Relaxed structures from a DFT study of the Ga vacancy at the Ga core of the perfect 60° dislocation in GaAs (F-43m)

They can include metastable forms and reference structures, such as a clean host or a free molecule. Learned potentials proposed many of the starting structures, and made any amorphous part.

The defect in the dipole's cell (As288Ga287, charge -2, net moment 1 μB), relaxed in r2SCAN:
575
Lattice="18.9511 -19.7375 -0.8986 22.6495 19.7375 0.508 0 0 16.0337" pbc="T T T"
As 24.845 -0.406 -0.243
Ga 27.092 0.506 -0.228
As 23.031 -3.693 0.003
Ga 18.335 -2.887 -0.007
Ga 25.339 -2.832 0.005
Ga 23.188 -6.155 0.137
As 16.098 -3.766 0.085
As 20.636 -16.86 0.217
Ga 23.015 -16.023 0.211
As 23.184 -13.554 0.239
As 25.607 -10.262 0.228
Ga 20.922 -9.449 0.224
As 20.879 -6.988 0.161
As 27.962 -6.895 0.198
Ga 16.258 -6.21 0.225
As 30.342 -3.408 0.17
Ga 16.073 -16.057 0.292
As 16.253 -13.597 0.341
Ga 25.548 -12.755 0.252
Ga 18.559 -12.75 0.275
As 18.617 -10.291 0.272
Ga 27.952 -9.415 0.267
Ga 30.301 -5.955 0.267
Ga 14.042 -9.516 0.394
As 14.001 -7.085 0.394
Ga 11.647 -3.026 0.418
As 11.14 -0.65 0.385
As 11.757 -10.346 0.521
Ga 32.852 -2.681 0.508
Ga 9.473 -6.379 0.627
As 7.161 -7.058 0.731
As 9.472 -3.994 0.748
As 40.438 -0.443 0.658
Ga 35.73 0.43 0.781
Ga 5.169 -2.86 0.881
As 33.249 -0.257 0.93
As 36.405 2.843 0.878
Ga 1.199 0.439 1.046
Ga 32.038 3.784 1.047
Ga 34.385 6.968 0.98
As 5.704 -0.441 1.077
Ga 8.129 0.328 1.07
As 8.816 2.744 1.14
As 32.076 6.223 1.079
As 29.837 2.76 1.18
As 11.311 6.009 1.247
Ga 27.557 7.075 1.245
Ga 29.811 10.269 1.171
Ga 11.353 3.455 1.263
As 25.308 6.183 1.349
Ga 13.65 6.931 1.322
As 13.656 9.452 1.27
As 27.516 9.497 1.262
Ga 16.005 10.273 1.345
Ga 25.332 13.585 1.346
Ga 25.461 3.731 1.409
As 18.404 6.149 1.403
Ga 20.713 6.978 1.4
As 20.669 9.44 1.376
Ga 22.975 10.278 1.352
As 23.027 12.736 1.384
As 16.071 12.756 1.352
Ga 18.43 13.555 1.397
As 25.503 16.039 1.426
As 14.445 -0.548 1.543
As 16.25 2.833 1.457
As 23.212 2.864 1.495
Ga 18.556 3.683 1.485
As 18.63 16.015 1.456
Ga 20.998 16.857 1.468
As 21.362 -0.438 1.734
As 28.569 -0.037 1.71
Ga 16.676 0.383 1.661
Ga 23.622 0.422 1.711
As 19.523 -3.717 2.019
As 26.67 -3.544 2.042
Ga 21.801 -2.876 1.975
Ga 14.933 -2.935 2.071
Ga 29.035 -2.546 2.085
Ga 19.522 -16.023 2.229
Ga 22.035 -12.723 2.243
As 22.101 -10.253 2.229
Ga 24.434 -9.42 2.221
As 17.417 -7.022 2.229
As 24.418 -6.934 2.154
Ga 19.696 -6.172 2.156
Ga 26.752 -6.052 2.175
As 17.189 -16.886 2.27
As 19.705 -13.562 2.268
As 29.119 -10.303 2.288
Ga 17.468 -9.472 2.279
As 31.484 -6.868 2.298
Ga 15.142 -12.758 2.357
As 15.184 -10.317 2.382
Ga 12.866 -6.278 2.415
Ga 33.867 -6.112 2.448
As 12.751 -3.862 2.4
Ga 10.628 -9.543 2.544
As 34.035 -3.64 2.485
As 10.611 -7.14 2.601
Ga 36.462 -2.867 2.568
As 37.003 -0.442 2.663
Ga 39.361 0.414 2.661
Ga 6.074 -6.214 2.76
Ga 8.461 -3.1 2.795
As 6.159 -3.78 2.86
Ga 35.367 3.728 2.902
As 33.082 2.979 3.047
As 35.502 6.165 2.964
As 9.048 -0.73 3.097
As 2.266 -0.414 3.052
Ga 4.644 0.436 3.081
As 5.197 2.866 3.111
Ga 7.646 3.624 3.138
Ga 28.806 3.829 3.125
Ga 30.974 7.077 3.088
As 30.957 9.489 3.147
Ga 32.188 0.642 3.176
As 7.756 6.119 3.16
As 28.706 6.259 3.201
Ga 10.136 6.904 3.23
As 12.664 2.706 3.305
As 14.876 6.125 3.35
As 24.111 9.454 3.349
Ga 12.49 10.341 3.252
Ga 26.394 10.3 3.286
As 26.425 12.738 3.335
Ga 13.145 0.233 3.425
As 26.598 2.921 3.42
Ga 14.986 3.637 3.418
As 21.882 6.158 3.409
Ga 17.207 6.966 3.394
Ga 24.164 7.002 3.356
As 17.18 9.442 3.36
Ga 19.51 10.263 3.381
As 19.573 12.728 3.402
Ga 21.901 13.564 3.399
Ga 24.43 16.889 3.446
As 19.767 2.858 3.514
Ga 22.046 3.7 3.485
As 22.097 16.022 3.467
Ga 27.122 0.495 3.61
As 17.903 -0.445 3.714
As 24.865 -0.402 3.728
Ga 20.167 0.41 3.702
As 23.033 -3.69 4.005
Ga 18.34 -2.88 4.001
Ga 25.342 -2.83 3.996
Ga 23.189 -6.152 4.139
As 16.104 -3.756 4.094
As 20.635 -16.859 4.225
Ga 23.015 -16.022 4.219
As 23.186 -13.552 4.246
As 25.612 -10.257 4.234
Ga 20.925 -9.445 4.229
As 20.881 -6.984 4.166
As 27.978 -6.88 4.201
Ga 16.266 -6.198 4.233
As 30.401 -3.371 4.162
Ga 16.099 -16.042 4.288
As 16.266 -13.588 4.343
Ga 25.551 -12.752 4.258
Ga 18.567 -12.742 4.279
As 18.62 -10.285 4.277
Ga 27.959 -9.405 4.269
Ga 30.323 -5.926 4.262
Ga 14.061 -9.488 4.401
As 14.012 -7.064 4.402
Ga 11.645 -3.025 4.425
As 11.139 -0.649 4.394
As 11.78 -10.296 4.528
Ga 32.977 -2.713 4.509
Ga 9.473 -6.381 4.633
As 7.161 -7.063 4.737
As 40.419 -0.432 4.679
Ga 36.037 0.409 4.716
As 9.471 -3.995 4.755
As 33.734 -0.365 4.787
Ga 5.17 -2.86 4.89
As 36.454 2.854 4.866
Ga 32.094 3.982 5.039
Ga 34.426 7.033 4.983
As 5.707 -0.441 5.087
Ga 8.133 0.33 5.079
Ga 1.187 0.44 5.062
As 8.817 2.746 5.148
As 32.114 6.369 5.085
Ga 30.503 0.762 5.174
As 29.866 3.123 5.162
Ga 27.575 7.039 5.234
Ga 29.813 10.261 5.175
Ga 11.354 3.456 5.271
As 11.312 6.009 5.254
Ga 13.65 6.932 5.33
As 13.657 9.453 5.278
As 27.524 9.47 5.264
Ga 25.456 3.743 5.404
As 18.404 6.15 5.412
As 25.311 6.189 5.358
Ga 20.713 6.979 5.408
As 20.669 9.441 5.385
Ga 16.005 10.277 5.356
Ga 22.975 10.278 5.361
As 23.028 12.737 5.394
As 16.066 12.761 5.364
Ga 18.425 13.559 5.41
Ga 25.332 13.587 5.354
As 25.503 16.041 5.435
As 16.251 2.835 5.465
As 23.215 2.864 5.504
Ga 18.557 3.684 5.493
As 18.625 16.021 5.474
Ga 20.994 16.866 5.481
As 14.446 -0.545 5.552
As 21.391 -0.431 5.739
As 28.365 -0.304 5.663
Ga 16.677 0.385 5.669
Ga 23.662 0.426 5.703
As 19.53 -3.711 6.026
As 26.626 -3.63 6.043
Ga 21.809 -2.871 5.98
Ga 14.934 -2.931 6.08
Ga 28.967 -2.695 6.059
Ga 19.523 -16.024 6.24
As 22.092 -10.263 6.236
Ga 24.423 -9.438 6.228
As 17.424 -7.014 6.236
As 24.398 -6.963 6.159
Ga 19.702 -6.167 6.163
Ga 26.726 -6.104 6.179
As 17.192 -16.883 6.279
As 19.702 -13.564 6.276
Ga 22.032 -12.729 6.251
As 29.118 -10.302 6.293
Ga 17.477 -9.463 6.287
As 31.482 -6.869 6.303
Ga 15.163 -12.743 6.362
As 15.195 -10.304 6.388
Ga 12.869 -6.271 6.424
As 12.751 -3.856 6.409
Ga 33.864 -6.122 6.474
As 34.037 -3.652 6.536
Ga 10.633 -9.531 6.555
As 10.613 -7.13 6.612
Ga 36.462 -2.865 6.593
As 37.024 -0.443 6.743
Ga 39.375 0.415 6.72
Ga 32.468 0.644 6.67
Ga 6.075 -6.217 6.766
Ga 8.461 -3.101 6.803
As 6.159 -3.782 6.868
Ga 35.41 3.758 6.881
As 33.134 3.022 6.982
As 35.526 6.19 6.959
As 9.046 -0.73 7.107
As 2.266 -0.413 7.063
Ga 4.643 0.436 7.089
As 5.197 2.866 7.12
Ga 7.645 3.625 7.147
Ga 30.981 7.108 7.112
Ga 28.77 3.873 7.175
As 7.755 6.119 7.168
As 28.71 6.291 7.239
Ga 10.135 6.904 7.236
As 30.959 9.512 7.166
As 12.664 2.707 7.314
Ga 12.488 10.34 7.258
Ga 26.399 10.293 7.284
As 26.427 12.733 7.338
Ga 13.144 0.234 7.434
As 26.593 2.916 7.419
Ga 14.986 3.638 7.426
As 14.875 6.125 7.358
As 21.883 6.158 7.417
Ga 17.207 6.966 7.402
Ga 24.165 7.003 7.366
As 17.18 9.442 7.369
As 24.113 9.454 7.358
Ga 19.51 10.263 7.39
As 19.573 12.728 7.411
Ga 21.901 13.565 7.407
As 19.767 2.858 7.521
Ga 22.046 3.7 7.491
As 22.098 16.024 7.475
Ga 24.431 16.889 7.456
Ga 27.136 0.507 7.623
As 17.908 -0.444 7.718
As 24.886 -0.412 7.745
Ga 20.174 0.41 7.702
As 23.031 -3.696 8.014
Ga 18.342 -2.879 8.008
Ga 25.341 -2.85 8.002
Ga 23.188 -6.16 8.147
As 16.104 -3.755 8.101
As 20.637 -16.858 8.237
Ga 23.015 -16.024 8.23
As 25.606 -10.266 8.243
Ga 20.924 -9.449 8.238
As 20.879 -6.987 8.176
As 27.963 -6.906 8.209
Ga 16.268 -6.197 8.24
As 30.343 -3.416 8.166
Ga 16.098 -16.046 8.294
As 23.183 -13.555 8.255
Ga 25.548 -12.758 8.267
Ga 18.567 -12.745 8.288
As 18.62 -10.287 8.286
Ga 27.953 -9.422 8.279
Ga 30.307 -5.962 8.273
As 16.264 -13.588 8.352
Ga 14.063 -9.489 8.408
As 14.012 -7.064 8.41
Ga 11.646 -3.022 8.435
As 11.138 -0.647 8.403
As 11.781 -10.301 8.535
Ga 32.878 -2.714 8.51
Ga 9.474 -6.376 8.644
As 40.446 -0.442 8.711
As 33.44 -0.285 8.723
Ga 35.865 0.435 8.708
As 7.162 -7.055 8.75
As 9.473 -3.992 8.765
Ga 5.169 -2.862 8.899
As 36.438 2.859 8.865
Ga 32.14 3.939 9.014
Ga 34.433 7.027 8.984
As 5.701 -0.442 9.098
Ga 8.128 0.328 9.089
Ga 1.203 0.44 9.083
As 32.125 6.336 9.085
As 8.814 2.744 9.157
As 29.891 3.122 9.184
Ga 29.812 10.273 9.192
Ga 11.352 3.455 9.279
As 11.31 6.009 9.262
Ga 13.648 6.931 9.338
Ga 27.562 7.069 9.253
As 13.655 9.452 9.285
As 27.52 9.491 9.279
Ga 25.453 3.73 9.419
As 18.404 6.151 9.421
As 25.313 6.181 9.366
Ga 20.713 6.979 9.416
As 20.67 9.442 9.394
Ga 16.005 10.269 9.368
Ga 22.976 10.28 9.37
As 23.028 12.738 9.403
As 16.071 12.75 9.379
Ga 18.429 13.554 9.422
Ga 25.334 13.582 9.362
As 25.503 16.037 9.444
As 16.251 2.835 9.473
As 23.212 2.858 9.51
Ga 18.557 3.684 9.501
As 18.63 16.015 9.49
Ga 20.999 16.86 9.495
As 14.449 -0.545 9.558
As 21.384 -0.438 9.745
As 28.278 -0.355 9.743
Ga 16.681 0.385 9.676
Ga 23.652 0.418 9.707
As 19.526 -3.715 10.035
Ga 21.805 -2.878 9.989
As 26.614 -3.646 10.059
Ga 14.935 -2.932 10.088
Ga 28.965 -2.754 10.105
Ga 30.264 0.909 10.069
Ga 19.516 -16.027 10.248
As 22.089 -10.267 10.246
Ga 24.42 -9.445 10.237
As 17.422 -7.016 10.245
As 24.392 -6.97 10.17
Ga 19.7 -6.17 10.172
Ga 26.721 -6.122 10.19
As 17.181 -16.888 10.287
As 19.698 -13.567 10.286
Ga 22.028 -12.733 10.261
As 29.116 -10.309 10.304
Ga 17.477 -9.464 10.296
As 31.476 -6.876 10.313
Ga 15.166 -12.741 10.372
As 15.194 -10.303 10.398
Ga 12.87 -6.272 10.432
As 12.753 -3.858 10.417
Ga 33.857 -6.115 10.47
As 34.016 -3.635 10.519
Ga 10.635 -9.534 10.563
As 10.614 -7.133 10.62
Ga 36.447 -2.862 10.593
As 36.94 -0.429 10.711
Ga 39.325 0.414 10.704
Ga 6.076 -6.217 10.78
Ga 8.462 -3.101 10.813
Ga 32.552 0.712 10.819
As 6.16 -3.782 10.878
Ga 35.441 3.77 10.895
As 33.152 3.072 11.011
As 35.527 6.197 10.971
As 9.048 -0.731 11.114
As 2.265 -0.415 11.085
Ga 4.643 0.435 11.106
As 5.194 2.865 11.131
Ga 30.993 7.092 11.116
Ga 7.644 3.623 11.157
Ga 28.764 3.906 11.205
As 7.754 6.116 11.178
As 28.706 6.314 11.248
Ga 10.134 6.9 11.246
As 30.963 9.5 11.171
As 12.663 2.706 11.321
Ga 12.487 10.334 11.268
Ga 26.396 10.295 11.302
Ga 13.146 0.233 11.44
As 26.597 2.911 11.433
Ga 14.986 3.637 11.434
As 14.875 6.125 11.367
As 21.882 6.154 11.424
Ga 17.206 6.964 11.413
Ga 24.163 7 11.372
As 17.18 9.441 11.381
As 24.112 9.452 11.365
Ga 19.51 10.262 11.4
As 19.574 12.727 11.425
As 26.427 12.734 11.351
Ga 21.902 13.564 11.419
As 19.766 2.855 11.529
Ga 22.044 3.696 11.502
As 22.097 16.022 11.491
Ga 24.431 16.887 11.465
As 17.908 -0.446 11.727
Ga 20.174 0.408 11.713
Ga 27.056 0.491 11.709
As 24.828 -0.429 11.77
As 23.022 -3.704 12.026
Ga 18.341 -2.881 12.018
Ga 25.332 -2.863 12.022
As 16.104 -3.757 12.11
As 20.624 -16.862 12.247
Ga 23.008 -16.026 12.239
Ga 20.921 -9.453 12.248
As 20.874 -6.991 12.186
As 27.959 -6.91 12.222
Ga 23.182 -6.166 12.159
As 30.342 -3.426 12.194
Ga 16.095 -16.049 12.308
As 23.179 -13.558 12.265
Ga 25.545 -12.76 12.277
Ga 18.563 -12.748 12.299
As 18.616 -10.29 12.297
As 25.604 -10.269 12.253
Ga 27.952 -9.426 12.29
Ga 16.267 -6.2 12.25
Ga 30.304 -5.974 12.287
As 16.26 -13.592 12.364
Ga 14.061 -9.492 12.418
As 14.011 -7.067 12.419
Ga 11.646 -3.026 12.443
As 11.141 -0.649 12.409
As 11.779 -10.304 12.546
Ga 32.885 -2.74 12.521
Ga 9.474 -6.382 12.653
As 40.382 -0.43 12.717
Ga 35.883 0.424 12.742
As 7.163 -7.067 12.759
As 9.472 -3.996 12.774
As 33.48 -0.327 12.795
Ga 5.173 -2.86 12.907
As 36.437 2.853 12.884
Ga 34.429 7.023 12.999
As 5.714 -0.442 13.105
Ga 8.137 0.33 13.096
Ga 1.166 0.439 13.089
Ga 32.117 3.942 13.055
As 32.12 6.337 13.104
As 8.818 2.746 13.165
As 29.866 3.145 13.216
Ga 29.816 10.257 13.202
Ga 11.355 3.456 13.288
As 11.311 6.009 13.272
Ga 13.649 6.932 13.347
Ga 27.561 7.054 13.279
As 13.655 9.454 13.296
As 27.521 9.481 13.293
Ga 25.456 3.737 13.439
As 18.404 6.146 13.428
As 25.306 6.183 13.373
Ga 20.713 6.975 13.424
As 20.67 9.437 13.401
Ga 16.002 10.28 13.375
Ga 22.975 10.275 13.377
As 23.031 12.732 13.409
As 16.062 12.768 13.385
Ga 18.423 13.564 13.429
Ga 25.333 13.585 13.37
As 16.249 2.832 13.481
As 23.213 2.861 13.52
Ga 18.555 3.68 13.509
As 18.613 16.028 13.498
As 25.507 16.038 13.45
Ga 20.984 16.866 13.502
As 14.446 -0.549 13.567
Ga 16.677 0.382 13.683
Ga 23.64 0.423 13.744
As 21.375 -0.437 13.762
As 28.25 -0.344 13.782
As 19.525 -3.716 14.045
Ga 21.804 -2.877 14.003
As 26.61 -3.641 14.075
Ga 14.933 -2.936 14.097
Ga 28.958 -2.738 14.123
Ga 30.239 0.922 14.082
Ga 24.419 -9.444 14.246
As 24.391 -6.969 14.18
Ga 19.699 -6.172 14.183
Ga 26.718 -6.116 14.201
As 17.167 -16.891 14.307
Ga 19.508 -16.03 14.261
As 19.695 -13.569 14.296
Ga 22.026 -12.734 14.27
As 22.088 -10.267 14.255
As 29.116 -10.304 14.316
Ga 17.473 -9.468 14.307
As 17.419 -7.02 14.255
As 31.476 -6.871 14.33
Ga 15.157 -12.748 14.385
As 15.188 -10.31 14.408
Ga 12.867 -6.278 14.442
As 12.751 -3.862 14.426
Ga 33.854 -6.104 14.488
Ga 10.631 -9.543 14.576
As 10.612 -7.14 14.63
As 34.004 -3.621 14.553
Ga 36.432 -2.854 14.609
Ga 39.285 0.415 14.739
Ga 6.075 -6.216 14.785
Ga 8.462 -3.1 14.82
As 36.877 -0.417 14.784
As 6.16 -3.782 14.885
Ga 32.507 0.686 14.861
Ga 35.428 3.76 14.915
As 33.145 3.038 15.024
As 35.517 6.186 14.984
As 9.048 -0.731 15.123
As 2.271 -0.417 15.072
Ga 4.646 0.436 15.103
As 5.197 2.866 15.136
Ga 30.985 7.075 15.144
Ga 7.646 3.624 15.164
As 7.755 6.118 15.187
As 30.962 9.486 15.186
As 12.664 2.706 15.33
Ga 28.804 3.87 15.332
As 28.704 6.29 15.271
Ga 10.135 6.902 15.256
Ga 12.487 10.337 15.28
Ga 26.392 10.302 15.307
Ga 13.146 0.232 15.45
As 26.598 2.918 15.435
Ga 14.986 3.637 15.443
As 14.875 6.124 15.375
As 21.88 6.155 15.433
Ga 17.207 6.964 15.418
Ga 24.162 7 15.386
As 17.18 9.441 15.384
As 24.111 9.452 15.374
Ga 19.511 10.26 15.404
As 19.575 12.725 15.424
As 26.425 12.739 15.358
Ga 21.903 13.562 15.421
As 19.764 2.854 15.538
Ga 22.043 3.696 15.512
As 22.1 16.019 15.487
Ga 24.433 16.886 15.469
As 17.897 -0.451 15.736
Ga 20.16 0.406 15.724
